DFT results

CaBi2ScO6 (space group R3); HSE06; calculated Eg 0.74 eV
Ba3Si4As6 (space group P21/m); HSE06; calculated Eg 0.91 eV
yttrium palladium oxide YPd2O4 (space group I41/a, no. 88); r2SCAN; plasma energy ħω_p 2.73 eV; vF,rms 3.47 ×10⁵ m/s; ρ0 × λ 26.9 ×10⁻¹⁶ Ω m²; lowest free-carrier plasma energy 0.35 eV; largest principal value of ωp 3.34 eV; figure of merit ρλ along the optimal transport axis 18.2 ×10⁻¹⁶ Ω m²
calcium magnesium platinum oxide Ca2MgPtO6 (space group P21/c, no. 14); HSE06; calculated Eg 0.11 eV
V3Mo2Ru intermetallic (space group Cmmm, no. 65); r2SCAN; λ_dip (reflectance) 440 nm; reflectance at the local minimum of the reflection spectrum 58 %
CuAuAl (space group C2/m); r2SCAN; avg. Bader vol. (Cu) 12.7 Å³; avg. Bader vol. (Au) 26.8 Å³; avg. Bader vol. (Al) 7.3 Å³
TiSiS (space group P4/nmm, no. 129); r2SCAN; unscreened free-carrier plasma energy ħω_p 2.30 eV; lowest principal unscreened plasma frequency 0.98 eV; lowest plasmon excitation energy 20.74 eV; solar absorptance αs (opaque) 52 %; daylight transmittance of a 10 nm film 23 %; hyperbolic spectral bandwidth Δ(ħω) 0.22 eV
Co5Pt intermetallic (space group P4/mmm, no. 123); r2SCAN; per-atom electron population of the occupied Co(3d) states 7.7; cobalt 3d band centre (filled states only, Fermi level at zero) -2.95 eV; per-atom electron population of the occupied Pt(5d) states 9.0; platinum 5d band centre (filled states only, Fermi level at zero) -4.02 eV
strontium iron silver phosphide SrFeAgP (space group P4/nmm, no. 129); r2SCAN; per-atom electron population of the occupied Fe(3d) states 6.8; iron 3d band centre (filled states only, Fermi level at zero) -2.92 eV; per-atom electron population of the occupied Ag(4d) states 9.9; silver 4d band centre (filled states only, Fermi level at zero) -4.95 eV; per-atom electron population of the occupied P(3p) states 4.3; phosphorus 3p band centre (filled states only, Fermi level at zero) -4.08 eV
lead scandium selenide PbSc2Se4 (space group Pnma, no. 62); r2SCAN+rVV10; me*[100] 0.71 m0; electron effective mass along the b axis 0.73 m0; me* along c 1.1 m0
Mn6RuPt (space group P4/mmm); r2SCAN; absolute local spin moment on Ru including SOC 0.21 μB; total spin magnetic moment with spin-orbit coupling 7.60 μB per formula unit
Bi2InNbO7 (space group Imma); r2SCAN; elastic tensor component C11 227 GPa; elastic tensor component C12 120 GPa; elastic tensor component C13 96.4 GPa; elastic tensor component C22 317 GPa; elastic tensor component C23 117 GPa; elastic tensor component C33 249 GPa